- Be1 O1 Ru2 [P3m1, no. 156]: r2SCAN meta-GGA formation energy from the elements -1.3 eV/atom
- La2 Ni2 Te5 [P6₃/mmc, no. 194]: r2SCAN+rVV10 formation energy from the elements -0.8 eV/atom
- Ba1 Nb1 Se5 Zr1 [P1̄, no. 2]: r2SCAN meta-GGA formation energy from the elements -1.6 eV/atom
- VNi8Si2 [Immm]: r2SCAN meta-GGA formation energy from the elements -0.4 eV/atom
- Sr4ZnN3 [P2/m], no spin: r2SCAN meta-GGA formation energy from the elements -0.7 eV/atom
- P1 Sb1 V1 [Cm, no. 8]: r2SCAN+rVV10 formation energy from the elements -0.5 eV/atom
- F1 Nb1 O2 [C2/c, no. 15]: r2SCAN meta-GGA formation energy from the elements -3.0 eV/atom
- Co1 La1 Si2 [Cmcm, no. 63]: r2SCAN meta-GGA formation energy from the elements -0.7 eV/atom
- Sr2VO4F [Pna21]: r2SCAN meta-GGA formation energy from the elements -3.3 eV/atom
- Co2 In2 O10 Te1 Zr1 [P2₁/c, no. 14]: r2SCAN+U+rVV10 formation energy from the elements -1.9 eV/atom
- NiSi [P6/mmm]: r2SCAN meta-GGA formation energy from the elements -0.3 eV/atom [experiment: NiSi (Pnma): formation enthalpy = -85.772 kJ/mol]
- NbAsS5 [C2/c]: r2SCAN+rVV10 formation energy from the elements -0.5 eV/atom
- Mo4 Si1 [R3̄m, no. 166]: r2SCAN meta-GGA formation energy from the elements -0.2 eV/atom
- HgZnAs4 [F222]: r2SCAN+rVV10 formation energy from the elements 0.0 eV/atom
- Ge1 Mn1 O6 Ti2 [R3, no. 146]: r2SCAN+U formation energy from the elements -2.5 eV/atom
- Ag1 O1 Pt3 [P2/m, no. 10]: r2SCAN meta-GGA formation energy from the elements -0.2 eV/atom
- La4 Li6 O24 Sr1 V8 [P2, no. 3]: r2SCAN meta-GGA formation energy from the elements -2.9 eV/atom
- Nb5 S12 Ti3 [P321, no. 150]: r2SCAN meta-GGA formation energy from the elements -1.5 eV/atom
- Fe4PS3 [P4mm]: r2SCAN meta-GGA formation energy from the elements -0.4 eV/atom
- Fe3CoN [P4/mmm]: r2SCAN meta-GGA formation energy from the elements 0.0 eV/atom
- calcite-type ScBO₃ [R3̄c, no. 167]: r2SCAN meta-GGA formation energy from the elements -3.3 eV/atom
- Mg3 Mn1 N4 Sc1 [P2₁/m, no. 11]: r2SCAN meta-GGA formation energy from the elements -1.0 eV/atom
- Cu3 Mg1 O12 Si4 [Pmna, no. 53]: r2SCAN+U formation energy from the elements -2.4 eV/atom
- Cr1 O7 Si1 Te1 [P1, no. 1]: r2SCAN+rVV10 formation energy from the elements -2.0 eV/atom
- LaF [P42/mmc]: r2SCAN meta-GGA formation energy from the elements -2.9 eV/atom
- Ba1 In1 N5 Nb2 [Pna2₁, no. 33]: r2SCAN meta-GGA formation energy from the elements -0.9 eV/atom
- Li1 O4 Os1 [I4̄m2, no. 119]: r2SCAN meta-GGA formation energy from the elements -1.3 eV/atom
- Br2 Cs1 I2 Tl1 [Pnna, no. 52]: HSE06 hybrid DFT formation energy from the elements -1.0 eV/atom
- B1 Pd1 Zr1 [Cmcm, no. 63]: r2SCAN meta-GGA formation energy from the elements -0.9 eV/atom
- Mo2 N1 W1 [C2/m, no. 12]: r2SCAN meta-GGA formation energy from the elements -0.2 eV/atom
- Ag1 O5 P1 Ru1 [Pnma, no. 62]: r2SCAN+rVV10 formation energy from the elements -1.5 eV/atom
- CrAgGe2 [C2/m]: r2SCAN meta-GGA formation energy from the elements 0.1 eV/atom